Calculated properties

| Formula | Symmetry | Case | Functional | Remark | Result |
|---|---|---|---|---|---|
| PdIn2 | Fm-3m, cubic | - | PBEsol | - | bulk modulus 92 GPa |
| Mg2Zn3STe4 | R3m | - | PET-OMAD-S+D3(BJ) (machine-learned potential) | - | lowest zone-centre optic mode frequency (negative when imaginary) 21.43 1/cm |
| Sn3TeSe5 | R3, rhombohedral | -1.5% biaxial strain in the (0001) plane | LDA | - | lowest zone-centre optic mode frequency (negative when imaginary) 54.13 1/cm |
| Ca2MoSeO8 | I-4, tetragonal | - | LDA | - | G_VRH 45.84 GPa; Hill-averaged Young's modulus 119.2 GPa; maximum zone-centre vibrational frequency of the computational cell 881.8 1/cm; alloy formation enthalpy from the I41/a parent compounds CaMoO4 and CaSeO4 -4.434 meV/atom; VRH Poisson's ratio 0.301; polycrystalline longitudinal elastic wave velocity vl 6.024 km s⁻¹ |
| Al2S2IBr | Cm, monoclinic | +2.4% shear strain between [010] and [100] | rVV10 | without LO-TO splitting | highest-frequency Γ mode without LO–TO splitting 463 1/cm |
| YbNi2Si2 | I4/mmm, tetragonal | -1.5% biaxial strain in the (100) plane | MACE-MPA-0 (machine-learned potential) | without LO-TO splitting | highest-frequency Γ mode without LO–TO splitting 362 1/cm |
| B5N2P2As | I-4m2, tetragonal | at 7.5 GPa | BEEF-vdW | - | calculated minimum direct band gap 0.365 eV |
| CdHgZn2Se3Te | P1, triclinic | - | Stillinger-Weber (force field) | - | volume per atom 26.7 Å³ per atom |
| TaMnRu2 | P4/mmm, tetragonal | - | PBEsol | - | volume per atom 14.3 Å³ per atom |
| PtAg3 | Pm-3m, cubic | - | PET-OMAD-S (machine-learned potential) | without LO-TO splitting | highest-frequency Γ mode without LO–TO splitting 188 1/cm |
| Mg3CdZn2O6 | P3m1 | - | TM | - | calculated minimum direct band gap 0.537 eV |
| Ba2AgCuAs2 | P-6m2, hexagonal | - | SevenNet-0 (machine-learned potential) | - | G_VRH 17.86 GPa; Hill-averaged Young's modulus 47.09 GPa; second-order elastic constant C11 74.00 GPa; second-order elastic constant C12 40.10 GPa; second-order elastic constant C13 27.31 GPa; second-order elastic constant C33 58.79 GPa |
| BeAu2SnS4 | I-4, tetragonal | - | r2SCAN | - | volume per atom 20.8 Å³ per atom |
| β-SrCN2 | - | - | LDA | - | hole eff. mass (directional harmonic avg.) 0.862 mₑ |
| Hg2Zn2SeTe3 | P-4m2 | - | Stillinger-Weber (force field) | - | volume per atom 29.4 Å³ per atom |
| Ba6SnGeO2 | Fm-3m, cubic | - | LDA | - | Debye temperature from elastic constants 238.2 K |